Within DFT-r2SCAN, a neutral vacancy on the Si sublattice (V_Si) in Ti2GeSi3 [C2221] (Wyck. 4b, frac. coords. 0 0.09 0.25, Si-rich environment) is found to have a defect formation energy without geometry optimisation of 2.34 eV and a Δμ_tot of 0.0 μB.